Calculated properties

| Formula | System | Functional | Bond distance of the new Si-Si bond in the product state [Å] | Si–H distance for the bond formed in the reaction, in the product [Å] |
|---|---|---|---|---|
| H-terminated Si(001)-(2×1) under +1.5% in-plane strain | reaction SiCl2(g) + H* → SiHCl2* (insertion in a surface bond) at a surface Si atom, 2.44 nm² cell | r2SCAN+rVV10 | 2.35 | 1.48 |